Calculated properties

HSE06 ΔSCF on r2SCAN geometries run on amorphous mixed oxide of indium, gallium and zinc in the atomic proportions 4:1:1, hydroxyl's O at an O vacancy holding two H (charge +2) (remark: a learned potential made the glass; without the cell's charged background, about 0.2 eV higher per unit of positive charge; some sites include a lasting rearrangement of the glass) finished: O 1s BE shift vs. the defect-free film's O mean (average of 4 sites) = 1.43 eV, ΔBE(O 1s) relative to the O mean in the defect-free film (min of 4 sites) = 1.24 eV, highest of 4 site-resolved oxygen 1s binding-energy shifts, with the oxygen mean in the defect-free film taken as zero = 1.80 eV